Computed values

| formula | symmetry | case | theory | remark | result |
|---|---|---|---|---|---|
| pristine TiN(100) | - | reaction [C4H9S]* + W(CO)6 → [C4H9S]W(CO)5* + CO at a full inhibitor layer of butanethiol (bound by BuSH → C4H9S* + ½ H2; 5.6 per nm²), less one molecule per cell,, A = 1.78 nm² per cell | rev-vdW-DF2//r2SCAN+rVV10 | not checked against measurements; a higher saddle may lie on the way; an unconfirmed saddle; the reference layer relaxed to a lower form | transition-state energy (relative to the separated reactants) 2.86 eV |
| clean molybdenum (110) surface | - | inhibitor layer of N,N-dimethylaniline (bound by PhNMe2 → C8H10N* + ½ H2), A = 1.54 nm² per cell | RPBE//r2SCAN+rVV10 | r2SCAN+rVV10 missed its lab check on layers' densities and losses | saturation coverage (until sites run out or further molecules gain over 2.0 eV less than the first) 2.0 molecules per nm² |
| MoN | Pnma, No. 62 | Ru substituting for N, chemical potentials bounded by the elemental phases or spontaneous vacancy formation, competing compounds not considered | RPBE on r2SCAN geometries | not checked against measurements; the perfect host can distort, which makes this less sure | solution energy (Mo-rich, Ru from bulk Ru) 5.59 eV; solution energy (N-rich, Ru from bulk Ru) 6.03 eV |
| reaction AlCpI* → Al(Cp)* + I* on Al-terminated θ-CuAl2(001) | - | - | harmonic transition-state theory on r2SCAN+rVV10//rev-vdW-DF2 | the same calculation in rev-vdW-DF2 missed its lab check on barriers; the saddle has no imaginary mode on a rigid slab | log10 of the forward rate constant in s⁻¹ (200 °C) 9.4; log10 of the forward rate constant in s⁻¹ (300 °C) 9.6; log10 of the forward rate constant in s⁻¹ (400 °C) 9.8; log10 of the backward rate constant in s⁻¹ (300 °C, per site at unit coverages) 9.1 |
| gaseous In(hfac) | - | hfac: hexafluoroacetylacetonato | ωB97M-V//PBE0-D3(BJ) | - | ground-state spin multiplicity 1 |
| Mo(NH)Cl5 adsorbed on the Mo/N-terminated (001) surface of β-Mo2N | - | - | rev-vdW-DF2 | this method missed its lab check; some starts fell apart, so it may be short-lived | formation energy (against Mo(s), HCl(g), NH3(g) and H2(g)) -5.50 eV |
| H interstitial close to the Si(110)/SiO2 interface | - | d = 0.0 Å into Si from interface 2, O-bonded (1) for q = +1, Si-bonded (1) for q = -1 | HISS | one site in one model; shallow levels aren't counted; its depth differs with its charge | stable charge with the Fermi level at the VBM of Si 1 e; stable charge with the Fermi level at the CBM of Si -1 e |
| reaction SiH2I2(a) → SiHI2(a) + H(a) on IrSi(011), Si termination, b < a < c axis convention | - | - | RPBE//rev-vdW-DF2 | not checked against measurements | reaction energy (each species adsorbed separately) -1.57 eV |
| Hf2Si | I4/mcm, No. 140 | paired Hf and Si vacancies | r2SCAN | not checked against measurements; a lower path may exist | migration volume (in the basal plane) -1.2 Å³; Vineyard attempt frequency (in the basal plane) 12 THz; magnitude of the saddle's imaginary frequency (in the basal plane) 1.1 THz |
| fcc Al | - | Mg–vacancy pair, at the global minimum of its migration energy profile | r2SCAN | a rival form or path lies close; the same calculation in PBEsol missed its lab check | lowest principal value of the elastic dipole (positive if it expands the crystal) 0.6 eV; middle principal value of the elastic dipole (positive if it expands the crystal) 0.8 eV; highest principal value of the elastic dipole (positive if it expands the crystal) 0.8 eV |
| reaction Ru(chd)(CO)3* + O* → Ru(cyclo[CH2CHCHCHCHCH])(CO)3* + OH* on Ru(0001) precovered with 5.0 O per nm² | - | 1.59 nm² cell, chd: 1,3-cyclohexadiene | optB88-vdW//rev-vdW-DF2 | the same calculation in rev-vdW-DF2 missed its lab check on clean surfaces' barriers; the clean surface's cell may differ in width | energy of the transition state less that on the clean surface, both relative to the gas 0.85 eV |
| isolated neutral Ca–Sc atom pair | - | lowest state found, impact parameter b = 0, vs. Ecm | scalar-relativistic r2SCAN | not checked against measurements | distance of closest approach (at 1000 eV) 0.4804 Å; distance of closest approach (at 3000 eV) 0.3165 Å |
| HF-induced Ge–H bond breaking in the SiGe model cluster GeH(SiH3)2–H in water | - | 3 extra explicit H2O, [etchant] = 1 M, direct route, no adduct | PBE0-D3(BJ)/SMD//B3LYP-D4 | this method missed its lab check | Gibbs energy of the reactant complex relative to the separated reactants (25 °C) 27.8 kJ/mol; Gibbs energy of the transition state relative to the separated reactants (Ge-F forms, Ge-H breaks and 4 H transfers, 25 °C) 143.6 kJ/mol; Gibbs energy of the product complex relative to the separated reactants (25 °C) 35.2 kJ/mol |
| F on O's site in amorphous InGaZnO4 of low density (5.24 g/cm³) | - | at an O site originally bonded to Ga at 1.82 Å, Ga at 1.89 Å, Zn at 2.03 Å, Fermi level at the conduction band minimum, against ½F2 and ½O2 | HSE06 (relaxed in HSE06) | a learned potential made the glass; not checked against measurements; one site in one model | formation energy (charge +1) -0.62 eV |
| hydroxylated (-111) surface of monoclinic HfO2, bearing 2.3 terminal and 2.3 bridging OH groups per square nanometre | - | reaction O-Hf(NMe2)3* → O-HfH(NMe2)2* + MeN=CH2 (β-hydride elimination; following O-H* + Hf(NMe2)4 → O-Hf(NMe2)3* + HNMe2; the grafted Hf is bonded to two O of the surface), A = 1.31 nm² per surface cell | r2SCAN+rVV10 | - | zero-point correction to the reaction energy (to the separated products) -0.22 eV |
| gas-phase ion-pair formation e⁻ + SiPh → Si⁺ + Ph⁻ + e⁻ | - | - | r2SCAN-D4//ωB97X-D3(BJ) | not checked against measurements | thermochemical threshold energy at 0 K 10.82 eV |